Calculated properties

the reaction Ir(MeCp)(cod)* → Ir(cyclo[CCH2CH2CHCHCH2CH2CH])(MeCp)* + H* on Ir(211) precovered with 7.7 O per nm² (1.82 nm² cell, cod: 1,5-cyclooctadiene) was studied in r²SCAN+rVV10//rev-vdW-DF2 (remark: the same calculation in rev-vdW-DF2 missed its lab check on clean surfaces' barriers), where its transition-state energy relative to the gas-phase reactant equals -1.39 eV.
Within optB88-vdW//rev-vdW-DF2, CH3CH2I* → CH2CH2I* + H* on EtCp-precovered Rh(111) (1.9 EtCp/nm²) (slab area 1.57 × 10⁻¹⁴ cm² per cell) (remark: the same calculation in rev-vdW-DF2 missed its lab check on clean surfaces' barriers; the barrier may be too high, as the path starts above the reactants' lowest state; any barrier to entering the layer is left out; only an estimate, as no saddle converged; a reactant or product has no intact minimum; further bonds break past the saddle) is found to have a transition-state energy relative to the gas-phase reactant of -0.07 eV.